Calculated properties

Se(S) (site 2 of 6) in AgP₂BiS₆ [P1̄] (1 out of 24) was studied in HSE06 (remark: doubtful: it includes the strain energy of another functional's geometry), where its substitution energy E_sub equals 0.13 eV.
Within LDA, the (311) surface of Ni [Fm-3m] (11.5 Å film) is found to have a density of electronic states g(E) within roughly 0.2 eV on either side of the Fermi level of 1.728 states/eV per atom, a near-EF spin polarization of -79.13 % and a largest on-site spin moment of 0.751 Bohr magnetons.